Computed values

[r²SCAN] Sr2CuMnO3S (101) surface (P4/nmm): work function = 3.80 eV
[r²SCAN+rVV10] KSrCu2Te4 (100) surface (I4mm): work function = 4.31 eV
[r²SCAN] CaMg4Sn2 (211) surface (P4_2/mnm): work function = 3.72 eV
[r²SCAN] KSr6 (14-50) surface (R-3): work function = 2.55 eV
[r²SCAN+rVV10] LaCu2Sb2 (131) surface (Cmcm): work function = 3.85 eV
[r²SCAN] Hf3Al2 (102) surface (P4_2/mnm): work function = 3.88 eV
[r²SCAN] LaNi2In2 (010) surface (C2/m), spin-restricted: work function = 3.90 eV
[r²SCAN] TbAlSi2 (P-3m1), (0001) surface: work function = 4.28 eV